formula  symmetry  theory  remark  excess enthalpy over a mechanical mixture of P4/mmm Hf2TiRu and P4/mmm Hf2TiOs [meV per atom]
Hf8Ti4Os3Ru  I4/mmm  BEEF-vdW  doubtful: the cell and its end members may not have kept one structure  -0.768